Compound  Symmetry  Theory  Result
hexagonal SrAg6Ga4  P-6m2  DFT-r2SCAN  shortest Ag–Ga distance 2.62 Å; shortest Sr–Ga distance 3.42 Å
monoclinic AgAl3  P2/c  DFT-r2SCAN  shortest Ag–Al distance 2.81 Å; nearest-neighbour Al–Al distance 2.82 Å
monoclinic TlCrMoF6  C2/c  r2SCAN+U  shortest Cr–F distance 2.01 Å; shortest Mo–F distance 2.03 Å; shortest Tl–F distance 2.72 Å
orthorhombic La3Ag4Si4  Immm  DFT-r2SCAN  nearest-neighbour Si–Si distance 2.43 Å; shortest Ag–Si distance 2.64 Å; shortest La–Ag distance 3.17 Å; shortest La–Si distance 3.19 Å
monoclinic SrY4Se5  C2/m  r2SCAN+rVV10  shortest Y–Se distance 2.80 Å; shortest Sr–Se distance 2.98 Å
NaCuZrSe3  Pnma  DFT-r2SCAN  shortest Cu–Se distance 2.42 Å; shortest Zr–Se distance 2.62 Å; shortest Na–Se distance 3.00 Å
monoclinic Sr2Pt2In3Sn  Cm  DFT-r2SCAN  shortest Pt–Sn distance 2.76 Å; shortest Pt–In distance 2.78 Å; shortest Sr–Pt distance 3.15 Å
monoclinic Li2Fe(CO3)2  P21/c  r2SCAN+U  shortest C–O distance 1.28 Å; shortest Li–O distance 1.92 Å; shortest Fe–O distance 2.03 Å
Ba2NiCuN  P4/mmm  DFT-r2SCAN  shortest Ni–N distance 1.78 Å; shortest Ba–N distance 2.85 Å; shortest Ba–Cu distance 3.36 Å
triclinic Bi6MgO4(AsO4)4  P-1  DFT-r2SCAN  shortest As–O distance 1.68 Å; shortest Bi–O distance 2.07 Å; shortest Mg–O distance 2.11 Å
triclinic PtAu2F8  P-1  r2SCAN+rVV10  shortest Pt–F distance 1.93 Å; shortest Au–F distance 1.96 Å
La4Bi2N  P21/m  r2SCAN+rVV10  shortest La–N distance 2.31 Å; shortest La–Bi distance 3.25 Å
tetragonal LaGdV2O8  I-4m2  DFT-r2SCAN  shortest V–O distance 1.71 Å; shortest Gd–O distance 2.39 Å; shortest La–O distance 2.43 Å
Y11Rh4In9  Cmmm  DFT-r2SCAN  shortest Y–Rh distance 2.76 Å; shortest Rh–In distance 2.97 Å; shortest Y–In distance 3.17 Å
monoclinic La5In4  C2/m  DFT-r2SCAN  nearest-neighbour In–In distance 2.96 Å; shortest La–In distance 3.32 Å
orthorhombic ErNiC2  Amm2  DFT-r2SCAN  nearest-neighbour C–C distance 1.37 Å; shortest Ni–C distance 1.92 Å; shortest Er–C distance 2.60 Å